First-principles data

Within HSE06 hybrid DFT, VRuAg₂ (space group P4/nmm) (remark: doubtful: it includes the strain energy of another functional's geometry) is found to have a ΔEf of -0.11 eV atom⁻¹.

Within DFT (PBEsol), a (001)-oriented surface of Co₄GaSe₈ (space group F-43m) (5.0 Å slab) is found to have a density of states within about 0.2 eV of the Fermi energy of 0.823 states/eV per atom.

Ca4MgZn3 (space group I4/mmm) was studied in MACE-MPA-0 (machine-learned potential), where its volume equals 26.5 Å³ per atom.

A Pb atom occupying a Li lattice site (next to 1 As, 3 Li and 2 Sb) in Cs₂Li₄AsSb (space group Pmm2) (1 out of 16) was studied in r2SCAN meta-GGA, where its length of lattice vector a equals 4.667 Å, its b-axis lattice constant equals 7.348 Å, its c equals 7.085 Å, its ⟨d⟩ from the doped site to its 6 NNs equals 3.062 Å and its atomic volume change ΔΩ/Ω0 equals 2.909 %.

Within r2SCAN meta-GGA, a Zn atom occupying a Ga lattice site in Ti₄GaC₂S (space group P-6m2) (1 out of 4) is found to have a length of lattice vector a of 3.134 Å, a c of 12.30 Å, a ⟨d⟩ from the doped site to its 12 NNs of 2.985 Å and an atomic volume change ΔΩ/Ω0 of 0.200 %.

Within SOGGA, neutral Al on the Ni site (site 1 of 3) in Ru₂CoNi₃Al₆ (space group P3m1) (36-site supercell) is found to have a density of states within about 0.4 eV of the Fermi energy of 0.420 states/eV per atom.

An As atom occupying an O lattice site (next to 1 Ti and 2 V) in TiVO₄ (space group I4₁md) (1 out of 24) was studied in r2SCAN meta-GGA, where its length of lattice vector a equals 6.500 Å, its c equals 6.092 Å, its ⟨d⟩ from the doped site to its 3 NNs equals 1.984 Å and its atomic volume change ΔΩ/Ω0 equals 5.825 %.

Within r2SCAN+SOC, Pd14AuBi (space group P4/mmm) is found to have a density of states within about 0.4 eV of the Fermi energy of 1.289 states/eV per atom.

The (001) surface of LaZrCu (space group Cmcm) (7.4 Å film) was studied in PET-MAD-S 1.6 (machine-learned potential), where its specific surface energy equals 1.27 J m-2.

A neutral Nb vacancy (15-fold site) in Nb3AlC (space group Cmcm) (30-atom cell, from the pure elements) was studied in r2SCAN meta-GGA, where its E_f equals 3.92 eV.

A C atom occupying a B lattice site (6-fold site) in ZrIr₃B₄ (space group P6₃/m) (1 out of 16) was studied in r2SCAN+D3(BJ), where its density of states within about 0.4 eV of the Fermi energy equals 0.259 states/eV per atom.

Within r2SCAN meta-GGA, a Te atom occupying a Cl lattice site (18-fold site) in Ba₇F₁₂Cl₂ (space group P-6) (1 out of 4) is found to have a length of lattice vector a of 10.71 Å, a c of 4.208 Å, a ⟨d⟩ from the doped site to its 18 NNs of 3.597 Å and an atomic volume change ΔΩ/Ω0 of 2.393 %.

CrWN2 (space group Cm) was studied in OFR2, where its density of states within about 0.4 eV of the Fermi energy equals 0.405 states/eV per atom and its maximum spin magnetic moment on a single atom equals 2.541 Bohr magnetons.

An Au atom occupying a Zn lattice site in LaPt₂Zn₂ (space group I4/mmm) (1 out of 10) was studied in r2SCAN meta-GGA, where its density of states within about 0.4 eV of the Fermi energy equals 0.426 states/eV per atom.

Within r2SCAN meta-GGA, a neutral Ti vacancy (site 5 of 5) in Ti7WCu8 (space group Amm2) (32-atom cell) is found to have a density of states within about 0.4 eV of the Fermi energy of 0.590 states/eV per atom.

Mg₃YSc₃ (space group P6₃/m) was studied in r2SCAN meta-GGA, where its density of states within about 0.4 eV of the Fermi energy equals 1.302 states/eV per atom.